MnFe2 (space group No. 12)
functional: PBEsol
a-axis length: 7.718 Å
unit-cell parameter b: 3.441 Å
length of lattice vector c: 2.450 Å
crystal density: 8.911 g/cm³
average nearest-neighbour interatomic distance: 2.416 Å
β (conventional cell): 107.3 deg

BiVBr6, sheet, +3% uniaxial strain along a shortest lattice vector, other dimensions held
functional: PBEsol
net magnetization: 0.25 Bohr magnetons per atom